Computed values

Ir(CH2CHCH2)3 adsorbed on Ir(111) precovered with 5.6 NH per nm², 1.61 nm² cell | r2SCAN+rVV10//rev-vdW-DF2 (remark: the same calculation in rev-vdW-DF2 missed its lab check on clean surfaces; the layer has a lower arrangement that the search missed; the search may have missed a lower arrangement of the layer) | surface binding energy of the adsorbate, E_b (negative if bound) -0.95 eV
atomic Cl on the (110) facet of RhAl terminated by both Al and Rh, precovered with 5.9 AlCl per square nanometre, 1.01 nm² cell | RPBE//rev-vdW-DF2 (remark: the same calculation in rev-vdW-DF2 missed its lab check on clean surfaces; an adsorbed state may be short-lived) | surface binding energy of the adsorbate, E_b (negative if bound) -2.44 eV | ΔΔE_ads vs. clean surface (positive = weaker binding) 0.56 eV
SiHCl3* on N(CH3)2-precovered Si-terminated t-WSi2(112) (4.0 N(CH3)2 per nm²), 1.24 nm² cell | r2SCAN+rVV10//rev-vdW-DF2 (remark: the same calculation in rev-vdW-DF2 missed its lab check on clean surfaces) | surface binding energy of the adsorbate, E_b (negative if bound) -0.39 eV | ΔΔE_ads vs. clean surface (positive = weaker binding) 0.02 eV
Ni(CH2CHCH2)2 adsorbed on Ni/Si-terminated NiSi(111) precovered with 5.2 Cl per nm², 1.16 nm² cell | rev-vdW-DF2 (remark: this method missed its lab check on clean surfaces; the layer rearranges into a higher form than its reference, and a lower one may exist; the search may have missed a lower arrangement of the layer) | surface binding energy of the adsorbate, E_b (negative if bound) -1.68 eV
adsorbed CH4 on the hydroxylated (001) surface of monoclinic ZrO2, with 7.5 bridging OH groups per nm², coverage 0.93 per nm², intact | HSE06-D3//r2SCAN+rVV10 (remark: not checked against measurements) | adsorption energy, negative when adsorption is favourable -0.25 eV
CH3 on CH3-precovered (7.5 nm⁻²) Al/Ni-terminated NiAl(110), 0.94 nm² cell | optB88-vdW//rev-vdW-DF2 (remark: the same calculation in rev-vdW-DF2 missed its lab check on clean surfaces; the layer rearranges into a lower form than its reference) | surface binding energy of the adsorbate, E_b (negative if bound) -1.74 eV | ΔΔE_ads vs. clean surface (positive = weaker binding) -0.15 eV
Rh(hfac)(CO)2 adsorbed on Rh(211) precovered with 4.5 Si per nm², 1.78 nm² cell, hfac: hexafluoroacetylacetonate | RPBE//rev-vdW-DF2 (remark: the same calculation in rev-vdW-DF2 missed its lab check on clean surfaces) | surface binding energy of the adsorbate, E_b (negative if bound) -0.41 eV
SiH2Cl2 adsorbed on hydroxylated tetragonal SrTiO3(001), SrO-terminated, with 3.3 OH bridging two Sr and 3.3 lattice OH per nm², coverage 0.83 per nm², intact | rev-vdW-DF2//r2SCAN+rVV10 (remark: not checked against measurements; partly dissociated, with a bond stretched by over 18%; the real surface's reconstruction is left out; the surface is metastable, as it has a lower form; at best metastable, as a reacted form is lower in r2SCAN+rVV10; a bond of the surface opens) | adsorption energy, negative when adsorption is favourable -2.19 eV
Si2Cl6 adsorbed on Si-terminated C54-TiSi2(111) precovered with 8.8 Si per nm², 1.36 nm² cell | r2SCAN+rVV10//rev-vdW-DF2 (remark: the same calculation in rev-vdW-DF2 missed its lab check on clean surfaces) | surface binding energy of the adsorbate, E_b (negative if bound) -0.54 eV | ΔΔE_ads vs. clean surface (positive = weaker binding) -0.04 eV
SiH3(NiPr2) adsorbed on fluorinated bixbyite In2O3(111), with 3.4 bridging F per nm², coverage 0.56 per nm², intact | ωB97M-V//r2SCAN+rVV10 (remark: not checked against measurements; at best metastable, as a reacted form is lower in r2SCAN+rVV10; a bond of the surface opens) | adsorption energy, negative when adsorption is favourable -1.10 eV
adsorbed Si2Cl6 on CoSi(100) (mixed Co/Si termination, PF3 precoverage 3.4 nm⁻²), 1.17 nm² cell | optB88-vdW//rev-vdW-DF2 (remark: the same calculation in rev-vdW-DF2 missed its lab check on clean surfaces) | surface binding energy of the adsorbate, E_b (negative if bound) -1.25 eV
Al(N(CH3)2)2(hfac) adsorbed on Al/Cu-terminated η2-CuAl(001) (axes b < c < a), hfac: hexafluoroacetylacetonate | optB88-vdW//rev-vdW-DF2 (remark: the same calculation in rev-vdW-DF2 missed its lab check) | surface binding energy of the adsorbate, E_b (negative if bound) -4.11 eV | formation energy referenced to solid Al and gaseous CH4, NH3, H2O, HF and H2 6.49 eV
Al(CH3)2Cl adsorbed on Al-terminated γ-TiAl(110) precovered with 17.5 Al per nm², 1.37 nm² cell | RPBE//rev-vdW-DF2 (remark: the same calculation in rev-vdW-DF2 missed its lab check on clean surfaces; an adsorbed state may be short-lived) | surface binding energy of the adsorbate, E_b (negative if bound) -0.42 eV | ΔΔE_ads vs. clean surface (positive = weaker binding) 0.09 eV
SiCl3N(C(CH3)(NCH3))(CH3) adsorbed on Co/Si-terminated CoSi2(110) | r2SCAN+rVV10//rev-vdW-DF2 (remark: the same calculation in rev-vdW-DF2 missed its lab check; a lower, chelated state may have been missed) | surface binding energy of the adsorbate, E_b (negative if bound) -0.90 eV | formation energy, gas references CH4, NH3, SiH4, HCl and H2 1.03 eV
F2 on the GaN(0001) surface with 3/4 ML OH and 1/4 ML H2O on the top Ga atoms, coverage 0.95 per nm², intact | rev-vdW-DF2//r2SCAN+rVV10 (remark: not checked against measurements; the slab has an unscreened polarization field; the surface is metastable, as it has a lower form; at best metastable, as a reacted form is lower in r2SCAN+rVV10) | adsorption energy, negative when adsorption is favourable -0.40 eV
ZrCl4 adsorbed on 4H-SiC(000-1), with one H on each top C atom, coverage 1.02 per nm², intact | HSE06-D3//r2SCAN+rVV10 (remark: not checked against measurements) | adsorption energy, negative when adsorption is favourable -0.62 eV
MoO2Cl2 on the Si-terminated tetragonal MoSi2(112) surface at an initial H coverage of 7.3 atoms/nm², 1.24 nm² cell | RPBE//rev-vdW-DF2 (remark: the same calculation in rev-vdW-DF2 missed its lab check on clean surfaces; the surface itself rearranges; the layer rearranges into a higher form than its reference, and a lower one may exist; an adsorbed state may be short-lived; it may split as it lands) | surface binding energy of the adsorbate, E_b (negative if bound) -0.98 eV | ΔΔE_ads vs. clean surface (positive = weaker binding) 0.41 eV
SiH2Cl2-adsorbed graphite(0001), coverage 0.77 per nm², intact | r2SCAN+rVV10 (remark: not checked against measurements) | adsorption energy, negative when adsorption is favourable -0.37 eV
CH3 on the cymene-covered Ru(10-15) surface (0.6 cymene nm⁻²), 1.69 nm² cell, cymene: p-cymene | r2SCAN+rVV10//rev-vdW-DF2 (remark: the same calculation in rev-vdW-DF2 missed its lab check on clean surfaces; the search may have missed a lower arrangement of the layer) | surface binding energy of the adsorbate, E_b (negative if bound) -2.57 eV
adsorbed (CH3)3CNH2 on a molybdenum (110) surface already covered with 1.7 ethylbenzene molecules per square nanometer, 1.75 nm² cell, PhEt: ethylbenzene | optB88-vdW//rev-vdW-DF2 (remark: the same calculation in rev-vdW-DF2 missed its lab check on clean surfaces; the search may have missed a lower arrangement of the layer) | surface binding energy of the adsorbate, E_b (negative if bound) -1.29 eV
NO adsorbed on bare MgO(100), coverage 0.71 per nm², intact | RPBE-D3//r2SCAN+rVV10 (remark: not checked against measurements) | adsorption energy, negative when adsorption is favourable -0.30 eV
SiH2Cl2 adsorbed on AlN(10-10), with one F on each top Al and one H on each top N, coverage 1.08 per nm², intact | r2SCAN+rVV10 (remark: not checked against measurements; at best metastable, as a reacted form is lower in r2SCAN+rVV10) | adsorption energy, negative when adsorption is favourable -0.50 eV
Cl2/aminated m-HfO2(001) (3.8 μ-NH2 and 3.8 μ-OH per nm²), coverage 0.95 per nm², intact | HSE06-D3//r2SCAN+rVV10 (remark: not checked against measurements; the surface is metastable, as it has a lower form; at best metastable, as a reacted form is lower in r2SCAN+rVV10; a bond of the surface opens) | adsorption energy, negative when adsorption is favourable -0.42 eV
RuO4 adsorbed on the clean β-Ga2O3(010) surface, coverage 0.73 per nm², intact | HSE06-D3//r2SCAN+rVV10 (remark: not checked against measurements; its spin isn't that in which it was relaxed; the program warned about an electronic state; the gap nearly closes, so it's sensitive to the cell and method; the surface is metastable, as it has a lower form) | adsorption energy, negative when adsorption is favourable -1.45 eV
dimethylaminotrimethylsilane (DMATMS) inhibitor on uncovered Ni(100), coverage 1.04 per nm², intact | rev-vdW-DF2 (remark: the same calculation in r2SCAN+rVV10 missed its lab check) | adsorption energy, negative when adsorption is favourable -1.13 eV
C2H4 on a suspended single layer of WSe2, coverage 0.66 per nm², intact | RPBE-D3//r2SCAN+rVV10 (remark: not checked against measurements) | adsorption energy, negative when adsorption is favourable -0.24 eV
HNMe2 adsorbed on α-cristobalite SiO2(101) with 4.9 Si-H per nm², coverage 0.61 per nm², intact | rev-vdW-DF2//r2SCAN+rVV10 (remark: not checked against measurements) | adsorption energy, negative when adsorption is favourable -0.37 eV
atomically adsorbed iodine on Al(CH3)-covered Al3Ti(110) (Al-terminated, initial Al(CH3) coverage 5.7/nm²), 1.4 nm² cell | RPBE//rev-vdW-DF2 (remark: the same calculation in rev-vdW-DF2 missed its lab check on clean surfaces; the layer has a lower arrangement that the search missed; the search may have missed a lower arrangement of the layer) | surface binding energy of the adsorbate, E_b (negative if bound) -2.06 eV | ΔΔE_ads vs. clean surface (positive = weaker binding) 0.24 eV
adsorbed AlHF2 on Al-terminated Ni2Al3(10-11) | RPBE//rev-vdW-DF2 (remark: the same calculation in rev-vdW-DF2 missed its lab check) | surface binding energy of the adsorbate, E_b (negative if bound) -1.82 eV | formation energy, ΔE_form, using solid Al, HF gas and H2 gas as references -3.90 eV
adsorbed CH3I on Si-terminated Mo5Si3(110) | r2SCAN+rVV10//rev-vdW-DF2 (remark: the same calculation in rev-vdW-DF2 missed its lab check) | surface binding energy of the adsorbate, E_b (negative if bound) -1.01 eV | ΔE_f (vs. CH4(g), HI(g), H2(g)) -0.27 eV
Cu(P(CH3)3)(acac) adsorbed on Al-terminated θ-CuAl2(001) precovered with 21.9 Cu per nm², 1.83 nm² cell, acac: acetylacetonate | optB88-vdW//rev-vdW-DF2 (remark: the same calculation in rev-vdW-DF2 missed its lab check on clean surfaces; the surface itself rearranges; a bond is so stretched that an adsorbate may be little more than its pieces; the layer rearranges into a lower form than its reference; an adsorbed state may be short-lived; it may split as it lands; the layer is metastable) | surface binding energy of the adsorbate, E_b (negative if bound) -2.95 eV
octafluorocyclobutane adsorbed on bare InP(110), coverage 0.68 per nm², intact | rev-vdW-DF2//r2SCAN+rVV10 (remark: the same calculation in r2SCAN+rVV10 missed its lab check) | adsorption energy, negative when adsorption is favourable -0.31 eV